DFT results

EAM (force field) gives NiCuAl (11$\bar{2}$0) (space group P3m1, trigonal) (6.6 Å thick layer) a surface energy σ of 1.53 J/m².
PET-OMat-S (machine-learned potential) predicts that MnCoS$_2$ (10$\bar{1}$0) (space group P$\bar{3}$m1, trigonal) (5.7 Å thick layer) has a surface energy σ of 0.45 J/m².
LDA gives InGaAlN$_3$ (001) (space group P2$_1$, monoclinic) (9.8 Å thick layer) a surface energy σ of 2.21 J/m².
rSCAN predicts that zinc-blende AlSb (110) (11.0 Å thick layer) (remark: doubtful: it includes the strain energy of another functional's geometry) has a surface energy σ of 0.64 J/m².
PBEsol predicts that In$_2$AsSb (11$\bar{2}$0) (space group P3m1, trigonal) (4.4 Å thick layer) has a surface energy σ of 0.37 J/m².
PBEsol gives HfWCN (11$\bar{2}$0) (space group P3m1, trigonal) (4.5 Å thick layer) a surface energy σ of 3.12 J/m².
PW91 predicts that Al$_2$S$_3$ (10$\bar{1}$0) (space group R$\bar{3}$c, rhombohedral) (5.2 Å thick layer) (remark: doubtful: it includes the strain energy of another functional's geometry) has a surface energy σ of 0.21 J/m².
PET-OMAD-S (machine-learned potential) predicts that C49 HfGe$_2$ (001) (5.6 Å thick layer) has a surface energy σ of 1.48 J/m².